{"compound": "a free-standing (100) film of 6 cation layers cut from polar orthorhombic (Pca21) HfO2", "system": "polar axis c, 1×2 cell, bare, doped with 1 N for O and 1 F for O per 51 Å² cell, dopants in the outermost cation layer", "method": "LDA on r2SCAN+rVV10 geometries", "remark": "not checked against measurements", "solution energy of N taking up HF and NH3 and giving off H2O [eV per N]": 0.977, "doping-induced shift of the dopant-side vacuum level relative to the far-side vacuum level [eV]": -0.44}
{"compound": "7-cation-layer α-Al2O3(0001) slab (corundum, R-3c) in vacuum", "system": "indexed on a 4.8 × 4.8 × 13.0 Å cell, 2×2 cell, bare, doped with 2 N for O and 1 O vacancy per 78 Å² cell, dopants in the middle layers", "method": "LDA on r2SCAN+rVV10 geometries", "remark": "not checked against measurements", "solution energy with NH3 consumed and H2O released [eV per N]": 4.682, "doping-induced change in vacuum-level offset (absolute value) [eV]": 0.01}